Crystal & Symmetry & System & measured & Functional & Remark & Result \\
\hline
KNdSiS4 & P21 & - & - & r2SCAN+rVV10 and r2SCAN & signs depend on the cell's orientation & piezoelectric charge constant (d$_{34}$) -4.9 pC/N; piezoelectric charge constant (d$_{36}$) 2.4 pC/N \\
ordered Sr$_{1.25}$Ca$_{0.75}$Si & Pm & electrons & - & r2SCAN+SOC & The undoped crystal's own electrons and holes change the coefficient by 10 μV/K or more up to 10¹⁹ per cm³ at 900 K, and the second set's often at heavier doping and lower temperature too. Those values hang on the gap, and on giving electrons and holes the same relaxation time. r2SCAN usually makes a gap too narrow. HSE06 gives these bands a gap of 0.84 eV & Seebeck coefficient (1e+18 cm⁻³ doping, 300 K) -357 uV/K; Seebeck coefficient (1e+19 cm⁻³ doping, 300 K) -172 uV/K; Seebeck coefficient (1e+20 cm⁻³ doping, 300 K) -51 uV/K; Seebeck coefficient (1e+21 cm⁻³ doping, 300 K) -37 uV/K \\
Sr$_{2}$Cu$_{2}$O$_{5}$ & Pbam & holes & - & r2SCAN+SOC & The undoped crystal's own electrons and holes change the coefficient by 10 μV/K or more up to 10²¹ per cm³ at 300 K, up to 10²¹ at 600 K and up to 10²¹ at 900 K, and the second set's often at heavier doping and lower temperature too. Those values, of which some even have their sign reversed, hang on the overlap, and on giving electrons and holes the same relaxation time. r2SCAN can close a real gap. HSE06 gives these bands a gap of 0.29 eV & Seebeck coefficient (1e+18 cm⁻³ doping, 900 K) -35 uV/K; Seebeck coefficient (1e+19 cm⁻³ doping, 900 K) -35 uV/K; Seebeck coefficient (1e+20 cm⁻³ doping, 900 K) -34 uV/K; Seebeck coefficient (1e+21 cm⁻³ doping, 900 K) -25 uV/K \\
ordered GaSb$_{0.75}$As$_{0.25}$ & P$\bar{4}$3m & - & - & HSE06+SOC & - & intrinsic Seebeck coefficient at room temperature with DOS scattering -424 uV/K; intrinsic Seebeck coefficient at 600 K with DOS scattering -244 uV/K; intrinsic Seebeck coefficient at 900 K with DOS scattering -180 uV/K \\
Ba3Te2S & P-3m1 & electrons & - & r2SCAN+SOC & - & Seebeck coefficient (1e+18 cm⁻³ doping, 600 K) -586 uV/K; Seebeck coefficient (1e+19 cm⁻³ doping, 600 K) -388 uV/K; Seebeck coefficient (1e+20 cm⁻³ doping, 600 K) -199 uV/K; Seebeck coefficient (1e+21 cm⁻³ doping, 600 K) -58 uV/K \\
Ag$_{2}$GeSe$_{2}$S & Cmc2$_{1}$ & holes & - & r2SCAN+SOC & The undoped crystal's own electrons and holes change the coefficient by 10 μV/K or more up to 10¹⁸ per cm³ at 600 K and up to 10¹⁹ at 900 K, and the second set's often at heavier doping and lower temperature too. Those values, of which some even have their sign reversed, hang on the gap, and on giving electrons and holes the same relaxation time. r2SCAN usually makes a gap too narrow. HSE06 gives these bands a gap of 1.05 eV & (PF/τ)_max (300 K) 5.5 ×10¹⁰ W/(m K² s); (PF/τ)_max (600 K) 21 ×10¹⁰ W/(m K² s); (PF/τ)_max (900 K) 35 ×10¹⁰ W/(m K² s) \\
berndtite (stannic sulfide) & P$\bar{3}$m1 & electrons & - & PBEsol on HSE06 bands & The power factor isn't converged with the carriers' mesh of wavevectors & 300 K effective mass for conductivity in the a direction 0.36 m_0; c-axis conductivity mass at room temperature 1.0 m_0 \\
Sr$_{3}$Mg$_{2}$Cu$_{2}$Sb$_{4}$ & P$\bar{3}$m1 & - & - & r2SCAN and r2SCAN+rVV10 & - & optical permittivity ε$_{opt}$ 10.7; vibrational part of the static dielectric constant 5.11; refr. index 3.26; optical birefringence 0.337; sub-bandgap reflectance 0.282; α$_{el}$ 55.0 Å³ per formula unit \\
AgGaS2 & Pna21 & - & - & r2SCAN & - & effective e$_{33}$ along the optimum direction 0.30 C/m2; effective d$_{33}$ along the optimum direction 5.0 pC/N; maximum piezoelectric strain constant in shear 8.8 pC/N; magnitude of the hydrostatic piezoelectric strain constant 0.8 pC/N; piezoelectric voltage constant g$_{33}$ maximized over crystal orientation 60.7 mV m/N; maximum thickness-mode electromechanical coupling coefficient k_t² 0.9 % \\
cotunnite HfO2 & Pnma & - & bulk modulus = 340 GPa (PbCl2 type) & r2SCAN & - & dω_max/dP 3.0 cm-1/GPa; mode Grüneisen parameter γ of the highest optical phonon 1.06; modulus of volume elasticity 248 GPa \\
MoCoB & Pnma & - & - & HSE06+SOC & - & n$_{i}$(300 K) 1.3e+21 cm^-3; n$_{i}$(600 K) 1.5e+21 cm^-3; n$_{i}$(900 K) 1.8e+21 cm^-3 \\
Bi$_{4}$Ru$_{2}$O$_{11}$ & P$\bar{1}$ & - & - & r2SCAN & - & rms vibrational amplitude of bismuth along a single axis at T = 298 K 0.084 angstrom; rms vibrational amplitude of ruthenium along a single axis at T = 298 K 0.061 angstrom; rms vibrational amplitude of oxygen along a single axis at T = 298 K 0.093 angstrom \\